At the RPBE level, the (10-12) surface of LuCuSn (P63mc) shows a ΔE_O (RPBE) of -2.36 eV, a ΔE_ads(OOH) at the RPBE level of 2.21 eV and a ΔE_O* − ΔE_OOH* from RPBE of -4.57 eV.
According to r2SCAN, Hf₂Pd₂In (P4/mbm, #127) has a shear modulus of 59 GPa and an E of 156 GPa.
At the r2SCAN level, ordered TiGe₁.₅Si₀.₅ (Pmma, #51) shows an average volume per atom of 15.6 Å^3/atom.
At the r2SCAN level, Sc2MgN (P63/mmc) shows an enthalpy of formation of -1.07 eV/atom.
At the HSE06 level, Y₁₁Al₂₀VO₄₈ (F222, #22) shows a calculated smallest direct band-gap energy Eg,dir of 4.18 eV.
According to r2SCAN+rVV10, the (11-22) face of LuBeGe (P-6m2, #187) has a vacuum work function of 3.98 eV.
At the r2SCAN level, YZr2N2 (Immm) shows an enthalpy of formation of -1.57 eV/atom.
At the r2SCAN level, the (20-21) face of ScFe₆Ge₆ (P6/mmm, #191) shows a surface energy γ of 1.48 J m-2.
At the r2SCAN+rVV10 level, PbGeS₂ (Pmn2₁, #31) shows a total magnetic moment per atom of 0.00 μB per atom.
At the r2SCAN level, U₂IrC₂ (I4/mmm, #139) shows a total magnetic moment per atom of 0.53 μB per atom.
According to r2SCAN, a neutral vacancy on the Ir sublattice (V(Ir)) in Ca₂Ir (I4/mcm, #140) (Ir-rich limit) has a defect formation enthalpy ΔHf of 0.88 eV.
According to r2SCAN+rVV10, tristrontium aluminate (R-3m, #166) has an energy separation to the next conduction band at the CBM of 1.52 eV, a smallest separation ΔE_min to the next band for near-edge hole states of 0.09 eV, an effective hole mass mh* along the direction of smallest mass of 1.39 m_0, a magnitude of the exchange splitting of the valence band edge of 0.00 eV and a vertical energy spacing from the valence band edge to the next band below of 0.19 eV.